Relaxed structures from a DFT study of these cases:
- S on N's site with added H near the interface of Al2O3 on GaN(0001)
- S on N's site near the interface of Al2O3 on GaN(0001)

They can include metastable forms and reference structures, such as a clean host or a free molecule. Learned potentials proposed many of the starting structures, and made any amorphous part.

A periodic cell (Al52Ga75H4N74O79S, charge +1), relaxed in r2SCAN:
285
Lattice="11.4785 0 0 -0.4415 11.47 0 -0.3313 -0.3754 23.6772" pbc="T T T"
N 7.853 5.503 0.023
N 0.792 10.098 0.022
N 8.733 2.461 0.091
N 2.524 4.011 0.07
N 10.948 4.794 0.111
N 4.75 6.271 0.145
N 6.961 8.56 0.141
N 6.538 0.178 0.218
N 0.334 1.69 0.163
N 1.682 7.07 0.239
N 3.906 9.374 0.173
N 10.039 7.843 0.274
N 9.153 10.895 0.276
Ga 5.159 1.489 0.654
Ga 2.156 2.192 0.669
Ga 10.47 3.008 0.733
Ga 7.353 3.743 0.654
Ga 4.319 4.475 0.72
Ga 2.544 10.632 0.725
Ga 8.298 0.738 0.834
Ga 1.221 5.249 0.778
Ga 9.566 6.016 0.774
Ga 6.552 6.757 0.755
Ga 3.488 7.581 0.786
Ga 0.335 8.37 0.804
Ga 5.669 9.835 0.81
Ga 10.964 11.344 0.781
Ga 8.681 9.091 0.872
N 5.185 1.447 2.649
N 2.11 2.192 2.642
N 10.497 2.965 2.688
N 7.399 3.734 2.66
N 4.322 4.497 2.685
N 1.226 5.27 2.737
N 9.597 6.031 2.726
N 6.526 6.794 2.72
N 3.449 7.574 2.725
N 0.343 8.35 2.741
N 5.651 9.862 2.75
N 2.54 10.625 2.695
N 10.952 11.384 2.728
N 8.287 0.696 2.764
N 8.723 9.097 2.799
Ga 6.508 0.191 3.349
Ga 3.435 0.936 3.322
Ga 0.353 1.705 3.337
Ga 8.724 2.486 3.349
Ga 5.646 3.217 3.312
Ga 2.572 3.959 3.284
Ga 10.907 4.746 3.311
Ga 7.832 5.505 3.342
Ga 4.761 6.279 3.336
Ga 1.68 7.085 3.321
Ga 10.056 7.81 3.371
Ga 6.956 8.574 3.39
Ga 3.874 9.366 3.35
Ga 0.794 10.125 3.384
Ga 9.179 10.89 3.382
N 6.519 0.184 5.302
N 3.427 0.936 5.289
N 0.35 1.705 5.308
N 8.741 2.469 5.312
N 5.648 3.223 5.281
N 2.567 3.96 5.251
N 10.906 4.743 5.273
N 7.842 5.519 5.301
N 4.75 6.29 5.302
N 1.671 7.082 5.276
N 10.066 7.806 5.333
N 6.968 8.588 5.337
N 3.87 9.36 5.308
N 0.783 10.115 5.334
N 9.188 10.882 5.335
Ga 1.226 5.263 5.636
Ga 8.288 0.679 5.943
Ga 5.19 1.446 5.934
Ga 7.411 3.737 5.935
Ga 4.324 4.497 5.904
Ga 9.6 6.027 5.947
Ga 6.524 6.799 5.936
Ga 3.434 7.576 5.931
Ga 5.639 9.873 5.941
Ga 11.389 -0.074 5.978
Ga 2.11 2.196 5.954
Ga 10.503 2.964 5.96
Ga 0.342 8.334 5.969
Ga 8.746 9.094 5.963
Ga 2.548 10.63 5.957
N -0.083 -0.067 7.94
N 8.288 0.651 7.9
N 5.181 1.446 7.888
N 2.115 2.154 7.929
N 10.487 2.926 7.935
N 7.437 3.737 7.892
N 4.364 4.497 7.861
S 1.208 5.261 7.929
N 9.552 6.038 7.911
N 6.514 6.825 7.884
N 3.451 7.609 7.892
N 0.33 8.368 7.935
N 8.768 9.089 7.918
N 5.648 9.889 7.891
N 2.537 10.613 7.913
Ga 6.518 0.197 8.55
Ga 8.714 2.41 8.542
Ga 5.683 3.216 8.499
Ga 4.758 6.303 8.497
Ga 6.981 8.62 8.511
Ga 3.902 9.391 8.538
Ga 3.444 0.889 8.583
Ga 0.348 1.68 8.642
Ga 2.775 3.791 8.643
Ga 7.787 5.543 8.557
Ga 10.06 7.795 8.595
Ga 0.776 10.138 8.612
Ga 9.194 10.877 8.574
Ga 10.624 4.677 8.691
Ga 1.737 7.328 8.684
N 5.64 3.256 10.424
N 4.776 6.323 10.418
N 6.99 8.669 10.443
N 6.492 0.25 10.495
N 3.405 0.923 10.538
N 8.742 2.446 10.48
N 7.808 5.537 10.521
N 10.073 7.752 10.547
N 3.86 9.379 10.479
N 9.221 10.887 10.52
N 0.352 1.642 10.637
N 2.625 3.96 10.553
N 10.845 4.736 10.606
N 1.704 7.06 10.606
N 0.803 10.027 10.576
Ga 1.224 5.219 11
Ga 7.399 3.718 11.057
Ga 4.407 4.562 11.104
Ga 6.51 6.878 11.08
Ga 3.511 7.601 11.122
Ga 8.771 9.114 11.098
Ga 5.64 9.928 11.07
Ga 8.279 0.662 11.184
Ga 5.157 1.52 11.168
Ga 2.131 2.192 11.248
Ga 10.467 2.903 11.188
Ga 2.542 10.612 11.215
Ga 9.514 6.036 11.314
Ga 0.325 8.261 11.294
Ga -0.513 11.273 11.307
H 8.313 0.598 12.716
O 1.096 5.039 12.828
O 6.587 7.402 12.839
O 4.798 1.949 12.931
O 7.321 3.371 12.875
O 4.798 4.794 12.93
O 3.891 7.518 12.91
O 9.078 8.969 12.923
O 5.335 10.008 12.879
O 1.829 2.46 13.068
O 10.39 2.999 13.103
O 9.022 6.138 13.15
O -0.248 10.713 13.095
O 2.556 10.843 13.091
O 0.222 7.861 13.179
Al 8.141 7.687 13.681
Al 5.606 3.309 13.754
Al 0.5 3.608 13.81
Al 5.303 8.399 13.824
Al 8.715 2.909 13.907
Al 4.04 6.073 13.936
Al 0.842 6.384 13.946
Al 4.165 10.908 13.943
Al 10.566 9.212 14.091
Al 1.131 11.152 14.314
Al 2.829 2.414 14.557
O 8.648 1.331 14.751
O -0.287 5.232 14.823
O 2.433 6.196 14.759
Al 9.336 5.746 14.933
O 6.966 8.635 14.861
O 5.529 0.49 15.009
O 4.119 3.606 14.994
O 4.253 9.436 14.977
O 5.088 6.87 15.075
O 9.645 7.637 15.104
O 3.039 0.749 15.218
O 0.413 0.797 15.176
O 6.659 2.986 15.225
O 8.977 4.026 15.196
O 0.706 9.636 15.232
O 9.437 10.256 15.222
Al 10.14 0.512 15.374
O 1.352 3.164 15.375
Al 7.021 1.179 15.598
O 7.529 5.954 15.657
Al 7.957 9.654 15.957
Al 6.504 7.33 16.142
Al 7.457 4.233 16.297
Al 4.497 0.851 16.503
Al 2.424 6.506 16.508
Al 0.615 1.985 16.645
Al -0.154 5.074 16.633
O 7.247 11.107 16.566
Al 4.341 3.974 16.727
Al 4.071 9.172 16.668
O 10.318 1.454 16.845
O 2.588 8.229 16.841
O 0.743 6.519 16.877
Al 0.975 9.107 16.89
O 9.733 5.836 16.955
Al 9.62 7.621 17.03
O 7.968 8.28 17.089
O 6.141 1.457 17.208
O 3.802 2.378 17.269
O 5.917 4.537 17.366
O 3.224 5.224 17.412
O 5.327 8.07 17.354
O 10.764 8.915 17.434
O -0.016 3.567 17.513
O 3.974 10.767 17.461
O 8.498 3.834 17.776
Al 9.552 2.472 18.032
Al 7.137 0.387 18.087
O 1.507 1.406 18.119
O 1.553 9.866 18.469
Al 9.055 5.372 18.698
O 8.486 1.205 18.764
Al 3.283 2.329 18.958
O 9.694 7.231 18.998
Al 5.067 7.689 19.068
Al 10.266 9.321 19.115
Al 1.528 -0.012 19.204
Al 5.884 4.648 19.198
O 2.125 3.688 19.346
O 8.675 10.136 19.347
O 5.901 10.807 19.253
O -0.634 11.034 19.303
Al 0.303 3.48 19.388
Al 2.92 5.33 19.369
O 4.64 6.023 19.423
O 1.666 6.654 19.446
O 3.742 8.825 19.423
Al 4.088 10.666 19.359
O 10.558 2.208 19.504
O 10.7 4.97 19.454
O 3.389 0.615 19.597
Al 1.939 8.457 19.645
Al 9.857 0.512 19.675
O 4.794 3.281 19.656
O 7.527 5.223 19.698
Al -0.198 6.679 19.814
O 6.499 8.103 19.932
Al 7.108 9.698 19.86
O 0.11 8.515 20.073
O 1.576 -0.27 21.131
O 6.724 2.089 21.322
O 0.529 3.63 21.309
O 3.033 5.148 21.295
O 3.976 10.634 21.318
O 9.319 0.637 21.407
O 3.398 2.296 21.545
Al 5.232 2.943 21.534
O 5.799 4.774 21.513
O 2.035 8.658 21.465
O 8.954 3.865 21.57
Al 7.595 5.139 21.635
O 10.783 6.331 21.554
O 7.235 9.768 21.631
Al 3.162 0.467 21.663
O 8.017 6.927 21.718
O 4.827 7.652 21.732
O 10.02 9.274 21.728
Al 0.471 9.601 21.752
Al 8.338 2.139 21.878
Al 2.229 3.652 21.854
Al 10.6 4.53 21.9
Al 6.629 8.077 21.878
Al 4.475 5.905 21.958
Al 3.663 9.014 21.995
Al 9.623 7.538 22.126
Al 8.759 10.487 22.134
H -0.019 1.286 22.819
H 6.243 -0.227 22.874
H 1.345 6.718 22.895
N 3.093 0.515 23.637
N 5.261 2.868 23.632

A periodic cell (Al52Ga75H4N74O79S, charge -1), relaxed in r2SCAN:
285
Lattice="11.4785 0 0 -0.4415 11.47 0 -0.3313 -0.3754 23.6772" pbc="T T T"
N 7.859 5.499 0.008
N 0.794 10.092 0.009
N 8.737 2.456 0.079
N 2.527 4.005 0.063
N 10.952 4.79 0.105
N 4.755 6.266 0.134
N 6.965 8.555 0.132
N 6.542 0.174 0.206
N 0.337 1.686 0.15
N 1.687 7.066 0.226
N 3.912 9.37 0.169
N 10.044 7.84 0.264
N 9.158 10.889 0.268
Ga 5.163 1.485 0.653
Ga 2.158 2.186 0.671
Ga 10.474 3.002 0.733
Ga 7.357 3.738 0.653
Ga 4.322 4.47 0.72
Ga 2.546 10.627 0.727
Ga 8.3 0.734 0.833
Ga 1.225 5.246 0.78
Ga 9.57 6.012 0.775
Ga 6.556 6.752 0.755
Ga 3.49 7.576 0.787
Ga 0.34 8.365 0.804
Ga 5.675 9.832 0.813
Ga 10.969 11.341 0.781
Ga 8.685 9.086 0.873
N 5.188 1.444 2.639
N 2.113 2.188 2.636
N 7.399 3.731 2.649
N 10.498 2.961 2.68
N 4.325 4.492 2.676
N 1.228 5.267 2.729
N 9.598 6.027 2.719
N 6.529 6.79 2.713
N 3.452 7.569 2.72
N 0.346 8.346 2.735
N 5.655 9.858 2.745
N 2.543 10.621 2.688
N 10.954 11.38 2.721
N 8.288 0.691 2.757
N 8.724 9.093 2.794
Ga 3.438 0.932 3.325
Ga 0.355 1.7 3.341
Ga 5.648 3.213 3.316
Ga 2.574 3.955 3.289
Ga 10.91 4.742 3.316
Ga 7.834 5.5 3.346
Ga 4.764 6.273 3.341
Ga 1.682 7.08 3.326
Ga 6.51 0.188 3.354
Ga 8.725 2.482 3.352
Ga 10.059 7.806 3.377
Ga 6.959 8.569 3.396
Ga 3.876 9.362 3.356
Ga 0.797 10.122 3.388
Ga 9.181 10.886 3.387
N 6.522 0.178 5.304
N 3.432 0.93 5.288
N 0.352 1.7 5.307
N 8.741 2.464 5.311
N 5.651 3.218 5.281
N 2.571 3.955 5.251
N 10.908 4.738 5.273
N 7.844 5.514 5.302
N 4.754 6.284 5.302
N 1.673 7.079 5.277
N 10.067 7.802 5.334
N 6.97 8.583 5.34
N 3.874 9.355 5.309
N 0.786 10.111 5.335
N 9.189 10.878 5.337
Ga 1.229 5.258 5.645
Ga 5.192 1.442 5.941
Ga 7.412 3.732 5.943
Ga 4.327 4.491 5.913
Ga 6.525 6.794 5.944
Ga 3.437 7.571 5.938
Ga 11.39 -0.078 5.985
Ga 8.29 0.675 5.952
Ga 2.113 2.191 5.957
Ga 10.503 2.958 5.965
Ga 9.603 6.022 5.955
Ga 0.344 8.33 5.976
Ga 8.748 9.09 5.972
Ga 5.641 9.869 5.95
Ga 2.55 10.625 5.964
N -0.085 -0.072 7.948
N 8.287 0.649 7.911
N 5.183 1.442 7.898
N 2.115 2.148 7.934
N 10.485 2.922 7.941
N 7.434 3.734 7.903
N 4.365 4.494 7.871
S 1.209 5.258 7.94
N 9.553 6.035 7.92
N 6.516 6.822 7.895
N 3.453 7.605 7.901
N 0.328 8.365 7.944
N 8.767 9.087 7.928
N 5.648 9.886 7.903
N 2.538 10.609 7.922
Ga 5.682 3.212 8.513
Ga 4.76 6.3 8.506
Ga 6.981 8.617 8.521
Ga 3.9 9.386 8.548
Ga 6.518 0.195 8.562
Ga 3.444 0.886 8.592
Ga 0.349 1.676 8.65
Ga 8.714 2.408 8.552
Ga 7.79 5.538 8.567
Ga 10.06 7.792 8.605
Ga 0.777 10.134 8.622
Ga 9.194 10.874 8.583
Ga 2.777 3.781 8.654
Ga 10.623 4.67 8.703
Ga 1.738 7.328 8.697
N 5.642 3.25 10.446
N 4.777 6.319 10.432
N 6.49 0.246 10.515
N 8.741 2.437 10.498
N 7.808 5.532 10.538
N 6.991 8.664 10.458
N 3.862 9.374 10.496
N 9.22 10.882 10.535
N 3.409 0.916 10.556
N 2.629 3.952 10.57
N 10.845 4.729 10.624
N 1.703 7.051 10.626
N 10.072 7.746 10.564
N 0.803 10.022 10.593
N 0.352 1.634 10.653
Ga 1.223 5.208 11.009
Ga 7.402 3.714 11.069
Ga 4.406 4.559 11.114
Ga 6.511 6.875 11.085
Ga 3.508 7.595 11.132
Ga 8.774 9.109 11.104
Ga 5.64 9.924 11.076
Ga 8.28 0.654 11.194
Ga 5.152 1.518 11.187
Ga 10.469 2.897 11.194
Ga 2.541 10.607 11.225
Ga 2.128 2.184 11.251
Ga 9.516 6.029 11.324
Ga 0.326 8.254 11.304
Ga -0.512 11.269 11.316
H 8.299 0.592 12.729
O 1.101 5.023 12.847
O 7.32 3.367 12.896
O 4.802 4.795 12.949
O 6.578 7.395 12.852
O 3.885 7.513 12.929
O 9.072 8.967 12.941
O 5.343 9.997 12.896
O 4.785 1.953 12.96
O 1.83 2.444 13.084
O 10.393 2.986 13.127
O -0.251 10.7 13.115
O 2.559 10.842 13.116
O 9.008 6.136 13.174
O 0.215 7.857 13.209
Al 8.133 7.683 13.682
Al 5.609 3.315 13.763
Al 0.507 3.588 13.813
Al 5.298 8.386 13.828
Al 8.723 2.905 13.912
Al 4.031 6.066 13.95
Al 0.836 6.373 13.95
Al 4.172 10.891 13.948
Al 10.565 9.204 14.093
Al 1.13 11.152 14.315
Al 2.843 2.413 14.557
O 8.642 1.332 14.77
O -0.297 5.235 14.838
O 2.423 6.194 14.779
Al 9.329 5.743 14.943
O 6.963 8.625 14.876
O 5.523 0.477 15.022
O 4.116 3.614 15.013
O 4.251 9.423 14.989
O 5.082 6.86 15.092
O 9.644 7.634 15.127
O 0.408 0.801 15.17
O 6.645 2.981 15.248
O 8.971 4.02 15.21
O 9.437 10.249 15.237
O 3.03 0.76 15.251
O 0.714 9.649 15.253
Al 10.139 0.505 15.37
O 1.356 3.163 15.39
Al 7.013 1.175 15.605
O 7.523 5.944 15.683
Al 7.957 9.645 15.965
Al 6.5 7.322 16.15
Al 7.455 4.223 16.313
Al 4.486 0.845 16.512
Al 2.412 6.491 16.526
Al 0.618 1.968 16.64
Al -0.166 5.053 16.639
O 7.239 11.097 16.57
Al 4.348 3.969 16.743
Al 4.064 9.159 16.676
O 10.321 1.422 16.854
O 0.744 6.472 16.934
O 2.575 8.218 16.856
Al 0.979 9.127 16.903
O 9.727 5.83 16.968
Al 9.621 7.617 17.036
O 7.968 8.277 17.104
O 6.135 1.444 17.22
O 3.807 2.376 17.29
O 5.922 4.528 17.39
O 3.236 5.222 17.425
O 5.325 8.063 17.362
O 10.774 8.906 17.445
O -0.047 3.538 17.512
O 3.971 10.756 17.464
O 8.503 3.822 17.787
Al 9.572 2.469 18.027
Al 7.142 0.38 18.09
O 1.498 1.393 18.117
O 1.562 9.87 18.478
Al 9.06 5.365 18.7
O 8.491 1.204 18.759
Al 3.301 2.331 18.982
O 9.699 7.233 19.007
Al 5.07 7.684 19.075
Al 10.264 9.304 19.129
Al 1.527 -0.013 19.21
Al 5.891 4.648 19.222
O 2.125 3.684 19.331
O 8.673 10.132 19.327
O 5.903 10.8 19.253
O -0.634 11.02 19.311
Al 0.306 3.47 19.389
O 10.711 4.967 19.439
Al 2.926 5.323 19.371
O 4.644 6.02 19.429
O 3.746 8.82 19.416
Al 4.089 10.661 19.36
O 10.564 2.196 19.51
O 1.682 6.649 19.46
O 3.394 0.611 19.591
Al 1.947 8.453 19.647
Al 9.858 0.502 19.669
O 4.799 3.279 19.665
O 7.538 5.225 19.7
Al -0.186 6.67 19.807
O 6.508 8.095 19.926
Al 7.112 9.69 19.855
O 0.123 8.505 20.07
O 1.58 -0.273 21.125
O 6.732 2.09 21.303
O 0.535 3.63 21.3
O 3.042 5.134 21.288
O 3.98 10.629 21.309
O 9.315 0.628 21.396
O 3.393 2.289 21.526
Al 5.24 2.937 21.547
O 5.808 4.774 21.495
O 10.787 6.323 21.543
O 2.045 8.661 21.46
O 8.963 3.86 21.557
Al 7.606 5.137 21.643
O 7.241 9.763 21.621
Al 3.165 0.461 21.667
O 8.024 6.926 21.707
O 4.831 7.65 21.718
O 10.019 9.269 21.703
Al 0.477 9.598 21.752
Al 8.343 2.134 21.873
Al 2.231 3.646 21.86
Al 10.605 4.524 21.906
Al 6.635 8.073 21.88
Al 4.48 5.901 21.954
Al 3.67 9.012 22
Al 9.63 7.533 22.12
Al 8.762 10.482 22.133
H -0.015 1.281 22.806
H 6.247 -0.233 22.862
H 1.35 6.713 22.883
N 3.097 0.509 23.625
N 5.263 2.864 23.611
